DFT results

An O atom (bonded to 3 In; to 3 In and 1 Zn without the defect; 2.47 Å from the defect) at an O vacancy holding one H (charge -1; as H on metal; the missing O was bonded to 4 In; nearest metals In at 1.9 Å, In at 2.0 Å, In at 2.5 Å, In at 2.7 Å and Ga at 3.6 Å) in low-density non-crystalline InGaZnO$_{4}$ (mass density 5.53 g/cm³) was studied in LAK on r²SCAN geometries (remark: such values missed their lab check; a learned potential made the glass; metals trap two of the electrons, and in HSE06 such forms are almost never as stable as charge +1; includes a lasting rearrangement of the glass), where its quadrupole coupling C_Q of ¹⁷O equals -4.08 MHz.
An O atom (bonded to 1 In and 2 Ga; 2.79 Å from the defect) at interstitial H (charge +1; as a hydroxyl; nearest metals Zn at 2.3 Å, Ga at 2.4 Å, Ga at 2.7 Å, Zn at 2.9 Å and Zn at 3.1 Å) in amorphous In-Ga-Zn oxide (In:Ga:Zn = 1:1:2) was studied in r2SCAN (remark: such values missed their lab check; a learned potential made the glass; includes a lasting rearrangement of the glass), where its quadrupole coupling C_Q of ¹⁷O equals 5.35 MHz and its field-gradient asymmetry η equals 0.14.
An O atom (bonded to 1 In and 2 Ga; 3.12 Å from the defect) at an O vacancy (charge 0; the missing O was bonded to 2 In and 1 Ga; nearest metals Ga at 1.5 Å, In at 1.7 Å, In at 2.7 Å, Ga at 3.1 Å and Ga at 3.2 Å) in amorphous ternary oxide containing indium and gallium in a mole ratio of 1 to 1 was studied in HSE06 on r²SCAN geometries (remark: such values missed their lab check; a learned potential made the glass), where its quadrupole coupling C_Q of ¹⁷O equals 4.92 MHz.
An O atom (bonded to 1 In and 2 Ga at 1.85 to 2.17 Å) in amorphous In-Ga-Zn oxide (In:Ga:Zn = 2:3:1) (defect-free, quenched sample 2) was studied in r2SCAN (remark: such values missed their lab check; a learned potential made the glass), where its quadrupole coupling C_Q of ¹⁷O equals 5.35 MHz and its field-gradient asymmetry η equals 0.40.